Calculated properties

Calculations on a (11-20)-oriented rhombohedral GeC surface (space group #166) (9.8 Å film) with PBEsol (remark: doubtful: it includes the strain energy of another functional's geometry) yield a surface energy of 1.52 J/m². Calculations on a (110)-oriented cubic NaLiSiH6 surface (space group #216) (5.0 Å film) with r2SCAN yield a surface energy of 0.42 J/m².